First-principles data

Within HSE, vanadium in an interstitial position in diamond cubic Si (charge 0, spin 5/2, about Td symmetry, nucleus: Si with 4 Si at 2.35 to 2.36 Å, 5.95 Å from the atom with the most spin, mean of 12 alike) (remark: the ground state is unsure; the isotropic part lacks core polarization) is found to have a ²⁹Si A-tensor principal component of least magnitude of -3.66 MHz, a median-magnitude eigenvalue of A(²⁹Si) of -3.68 MHz and a ²⁹Si principal hyperfine coupling constant of largest magnitude of -4.11 MHz.